amorphous indium-gallium oxide (3:1 In:Ga), In atom (bonded to 6 O; 3.40 Å from the defect) at interstitial H (charge +1; as a hydroxyl; nearest metals Ga at 2.4 Å, In at 2.6 Å, In at 2.7 Å, In at 3.4 Å and In at 3.6 Å)
functional: r²SCAN
remark: not checked against measurements; a learned potential made the glass; without the cell's charged background, about 0.2 eV higher per unit of positive charge; with the core hole its sign may differ
In 1s binding energy shift in the initial-state approximation, relative to the In mean in the pristine film: 0.10 eV
initial-state chemical shift of the In 1s XPS binding energy from the same atom's defect-free value: 0.06 eV

Si(111), with one H on each top Si atom, etch step (*Si)SiBr3 + Br(g) → *Si• + SiBr4(g) (Br• breaking the last Si-Si back bond; once the site has reacted with 2 HBr), 1.15 nm² cell
functional: r²SCAN+rVV10
remark: this method missed its lab check on barriers; semilocal DFT tends to lower or remove radicals' barriers; the path was followed in a higher electronic state; without the halogen atom's spin-orbit coupling
relative energy of the transition state, with the separated reactants as zero: 0.22 eV

beta-silicon nitride, C atom occupying a Si lattice site complexed with a C atom occupying a Si lattice site, M$_{tot}$ = 1 μ_B at q = +1, M$_{tot}$ = 0 μ_B at q = 0, metastable state at q = +1
functional: DD-r²SCAN
remark: the pair isn't bound at some charges
(+1/0) donor level above the valence band: 1.33 eV
(+1/0) donor level below the conduction band: 5.63 eV

the reaction Ru(CH2CHCHCH2)(PhEt)* → Ru(PhEt)* + CH2CHCHCH2* on Ru(0001) precovered with 10.1 H per nm², 1.59 nm² cell, PhEt: ethylbenzene
functional: r²SCAN+rVV10//rev-vdW-DF2
remark: the same calculation in rev-vdW-DF2 missed its lab check on clean surfaces' barriers; an adsorbate's ring lies on the surface, and has nearly left its metal; the barrier may be far too high, as the path may not begin at the reactant's lowest pose; the search may have missed a lower arrangement of the layer; the saddle is mainly another motion than the bond's breaking
forward activation barrier from the adsorbed reactant: 1.84 eV

B1-phase ZnO with In occupying 12.5% of the cation sites and 6.25% of the cation sites vacant for charge compensation, stress-free, Zn$_{39}$In$_{6}$O$_{48}$ SQS supercell, one configuration
functional: LDA
remark: the same calculation in r2SCAN+rVV10 missed its lab check
energy relative to the wurtzite-type (B4) structure: 92.5 meV per formula unit

reaction SiF$_{3}$-SiH$_{2}$F + F⁻ (Si-Si cleavage, aqueous, Si cluster model), explicit solvation by 3 further H2O, 1 mol dm⁻³ etchant, by an associative mechanism
functional: ωB97M-V/SMD//B3LYP-D4
remark: this method missed its lab check; rough, as its top isn't a saddle
overall free-energy barrier ΔG‡ (25 °C, largest climb from the reactants or any earlier minimum): 76.7 kJ mol⁻¹
log10 k (Eyring, per bond, k in s⁻¹, 25 °C, 1 M etchant): -0.6
log_10 of the per-bond second-order Eyring rate constant (M⁻¹ s⁻¹) at 25 °C in the dilute limit: 6.2

Si(OH)$_{3}$–CH$_{3}$ + F⁻(aq) (Si–C cleavage, low-k OSG cluster model), etchant at 1 mol/L, no additional explicit waters, associative path
functional: PBE0-D3(BJ)/SMD//B3LYP-D4
remark: this method missed its lab check; with so few waters the separated reactants lie too high, so the etchant seems too reactive
free energy of the pre-reaction complex with respect to the isolated reactants at 25 °C: -37.8 kJ mol⁻¹
G$_{rel}$ of the 1st TS (forming Si–F bond, 25 °C, zero at separated reactants): -2.5 kJ mol⁻¹
free energy of the adduct intermediate relative to the isolated reactants at 25 °C: -20.2 kJ mol⁻¹
ΔG(isolated reactants → transition state 2) for Si–C cleavage accompanied by H transfer at 25 °C: 79.0 kJ mol⁻¹
relative Gibbs energy of the post-reaction complex (25 °C, separated reactants as zero): -110.4 kJ mol⁻¹

tetragonal (P42/nmc) ZrO2 with Lu on 6.25% of the cation sites and compensating vacancies on 1.56% of the O sites, clamped to the polar phase's (001) plane at 0% biaxial strain, in its own lowest orientation, one quasi-random Zr30Lu2O63 cell
functional: HSE06 on r²SCAN+rVV10 geometries
remark: the same calculation in r2SCAN+rVV10 missed its lab check
energy relative to the polar orthorhombic Pca2_1 film: 18.3 meV per formula unit